Simulation summary

According to HSE06, Mg3Cd2Zn3O8 (P3m1) has a lattice constant a of 3.324 Å and a lattice constant c of 21.59 Å.

At the r2SCAN level, a (010) slab of Ti2TaNb3 (P-1) (5.3 Å film) shows a work function of 3.7 eV.

At the PBEsol level, a (100) slab of RuNbO4 (P-421m) (9.6 Å film) shows a work function of 6.1 eV.

According to PBEsol, a rhenium substitutional on silicon (ReSi) in Ta2Si (I4/mcm) (1 in 8) has a substitution energy of 2.2 eV.

At the r2SCAN level, a titanium substitutional on vanadium (Ti(V)) (site 4 of 7) in V15W (Cmmm) (3.33% Ti) shows a lattice constant a of 6.010 Å, a lattice constant b of 8.490 Å, a lattice constant c of 8.492 Å, a mean distance from the doped site to its 8 nearest neighbours of 2.651 Å and a change in volume per atom of 0.872 %.

At the EAM (force field) level, Co6Pd2Ni (C2/m) shows a shear modulus (Hill average) of 55.92 GPa, a Young's modulus (Hill average) of 151.3 GPa, a highest zone-centre vibration of the computed cell of 267.5 cm⁻¹, a Poisson's ratio (Hill average) of 0.353, a longitudinal speed of sound in a polycrystal of 5.078 km/s and a transverse speed of sound in a polycrystal of 2.423 km/s.

At the r2SCAN level, Zr4AgAu3Zn8 (Imm2) shows an energy of formation of -0.4 eV/atom.

At the r2SCAN level, an antimony substitutional on sulfur (SbS) in CdHg3STe3 (Amm2) (1 in 4) shows a theoretical gap between filled and empty levels of 0.000 eV.

At the HSE06 level, CaMgTe2Mo2O12 (P-4) (remark: doubtful: it includes the strain energy of another functional's geometry) shows an energy of mixing from MgTeMoO6 and CaTeMoO6 in the P21212 structure of -2.334 meV/atom.

According to r2SCAN, Mg2ZnTe3 (Cc) has a theoretical smallest direct gap of 2.590 eV.

At the LDA level, MgZn2SnSe4 (I-42m) shows an energy of formation of -0.6 eV/atom.

According to HSE06, Nb substituting for Sc in CaScPt2Ga2 (P-3m1) (1 in 6) has a density of states within about 0.4 eV of the Fermi level of 0.449 states/eV per atom.

In the lab, CuCNS (R3m) shows an optical gap of 3.6 eV (β, p-type, absorption edge at 345 nm, diffuse reflectance). According to PBEsol, 3R beta-CuCNS (R3m) has a theoretical widest gap near the Fermi level of 2.079 eV and a theoretical gap between filled and empty levels of 2.079 eV.

According to PBEsol, a neutral boron antisite on the arsenic site (BAs) (site 2 of 2) in B3N2As (P3m1) (48-atom cell) has a density of states within about 0.4 eV of the Fermi level of 0.086 states/eV per atom.

According to PET-OMAD-S (machine-learned potential), BeAg2Cl4 (I-42m) has a volume of 25 Å³/atom.

At the HSE06 level, As substituting for Ge (4-fold site) in YPt2Ge2 (Cmme) (1 in 12) shows a density of states within about 0.4 eV of the Fermi level of 0.417 states/eV per atom.